compound & symmetry & method & result \\
\hline
KBiIF3 & C2/m & r2SCAN shifted to the HSE06 gap + SOC & direct absorption edge (α = 1 μm⁻¹) 3.10 eV; theoretical absorption onset energy minus bandgap 0.12 eV; direct absorption edge (α = 10 μm⁻¹) 3.35 eV; α_direct at λ = 589 nm 0.00 per μm; ideal solar cell efficiency η (thickness L = 0.5 μm, direct absorption) 3.2 % \\
trigonal Sr3Cu2RuO9 & P-3m1 & r2SCAN meta-GGA & elastic stiffness C11 263 GPa; elastic stiffness C12 108 GPa; elastic stiffness C13 96.6 GPa; elastic stiffness C33 268 GPa; elastic stiffness C44 69.7 GPa; elastic stiffness C14 13.7 GPa \\
monoclinic Na2PdO3 & C2/m & r2SCAN shifted to the HSE06 gap & long-wavelength index of refraction 2.35; electronic dielectric constant 5.50; refractive index at 589 nm 2.52; optical anisotropy Δn in the long-wavelength limit 0.245; birefringence Δn at 589 nm 0.303; constringence 8.8 \\
orthorhombic Cu2Zn3Al & Fddd & r2SCAN meta-GGA & d_NN(Cu–Al) 2.61 Å; minimum Zn–Zn interatomic distance 2.61 Å \\